Within r2SCAN+U, Sr2CrOsO6 (No. 148) is found to have an electrons per atom (filled shells, Cr 3d) of 4.1, a band centre from the valence band top (filled shells, Cr 3d) of -3.40 eV, an electrons per atom (filled shells, Os 5d) of 5.3, a band centre from the valence band top (filled shells, Os 5d) of -4.90 eV, an electrons per atom (filled shells, O 2p) of 5.1 and a band centre from the valence band top (filled shells, O 2p) of -4.09 eV.

SrRhGe2Si (No. 107) was studied in r2SCAN, where its wavelength (dip in reflectance) equals 490 nm and its reflectance (dip in reflectance) equals 39 %.